Calculated properties

* Ti₅Sn₃ (No. 193), point defect Ta_Ti (15-fold site), 1 in 20: optB88-vdW DOS near EF (about ±0.4 eV) 0.932 states/eV per atom
* Mg₄Rh₂SnGe (No. 187), (11-20) facet, 4.4 Å film: HSE06 calculated Eg 0.00 eV
* BeInAlSe₄ (No. 82), neutral point defect Al_In, 56-atom cell: r²SCAN avg. 1NN radial relaxation around the defect (+ outward, − inward) -0.175 angstrom, greatest distance moved by any host atom 0.178 angstrom
* Ba2Au3Ge (Pmm2), neutral Au vacancy (next to 1 Au and 2 Ge), 24-atom cell, from the pure elements: HSE06 (remark: doubtful: it includes the strain energy of another functional's geometry) energy of formation 1.26 eV
* Ti₂Si (No. 189): revTPSS (remark: doubtful: it includes the strain energy of another functional's geometry) formation energy from the elements -0.77 eV/atom
* Sc₂Ag₂C (No. 166), (10-11) facet, 11.2 Å film: MVS DOS near EF (about ±0.2 eV) 0.508 states/eV per atom
* Fe₇Ir (No. 139), (100) facet, 4.0 Å film: PBEsol surface energy σ 2.75 J/m2
* Co₂GeSi (No. 146), point defect Cu_Ge (site 2 of 2), 1 in 8: r²SCAN (remark: doubtful: the moment doesn't fit the electron count, so bands are partly filled on this k-mesh) calculated E_gap (HOMO-LUMO) 0.000 eV
* WCo₈ (No. 139): HSEsol DOS near EF (about ±0.2 eV) 0.493 states/eV per atom, spin polarization near the Fermi level -0.71 %, highest spin magnetic moment among all atomic sites 1.839 Bohr magnetons
* Au₃Cu₂ (No. 164): PET-MAD-S 1.6 (machine-learned potential) mean atomic volume 16.5 Å^3/atom
* FeZn₂ (No. 63), (001) facet, 12.6 Å film: PBEsol average nearest-neighbour interatomic distance 2.508 angstrom, slab thickness between the outermost nuclei 10.97 angstrom, minimum nearest-neighbour distance 2.375 angstrom
* Pb2CdO2BrCl (P-1): LDA hole effective mass (harmonic mean over directions) 1.151 m₀